DFT results

Compound, Symmetry, Functional, Result, observed
tetragonal intermetallic Mo2PdCu, I4/mmm, r2SCAN, mass density 10.51 g/cc; signed distance to the hull of all other phases (positive above) 207 meV/atom; cohesion energy 4.67 eV atom⁻¹; density of states at the Fermi level 0.93 per eV per atom, -
triclinic Ge3WN4, P1, r2SCAN, mass density 7.11 g/cc; signed distance to the hull of all other phases (positive above) 23 meV/atom; cohesion energy 5.09 eV atom⁻¹; density of states at the Fermi level 0.06 per eV per atom, -
orthorhombic Ge3N4, Imma, r2SCAN, mass density 6.52 g/cc; signed distance to the hull of all other phases (positive above) 147 meV/atom; cohesion energy 4.42 eV atom⁻¹, "Ge3N4 (rhombohedral, R-3): density 5.25 g/cm³ (pycnometry)"
SrMnGa2O6, C2/c, r2SCAN+U, mass density 5.18 g/cc; signed distance to the hull of all other phases (positive above) 66 meV/atom, -
tetragonal GeS4, I-4c2, r2SCAN+rVV10, mass density 2.63 g/cc; signed distance to the hull of all other phases (positive above) 94 meV/atom; cohesion energy 3.42 eV atom⁻¹, -
monoclinic tungsten germanide W4Ge3, P21/m, r2SCAN, mass density 12.04 g/cc; signed distance to the hull of all other phases (positive above) 139 meV/atom; cohesion energy 6.08 eV atom⁻¹; density of states at the Fermi level 0.34 per eV per atom, -
monoclinic IrAsS3, P2/m, r2SCAN+rVV10, mass density 6.00 g/cc; signed distance to the hull of all other phases (positive above) 75 meV/atom; cohesion energy 4.33 eV atom⁻¹, -
monoclinic NbTiGdCaO6, Cc, r2SCAN, mass density 6.02 g/cc; signed distance to the hull of all other phases (positive above) 95 meV/atom; cohesion energy 6.68 eV atom⁻¹; density of states at the Fermi level 0.19 per eV per atom, -